DFT results

A neutral C vacancy (site 3 of 4) in Zr6TiC7 (space group R-3m) (42-atom cell) was studied in SG4, where its electronic DOS in a window of about ±0.4 eV centered on the Fermi energy equals 0.178 states/eV per atom.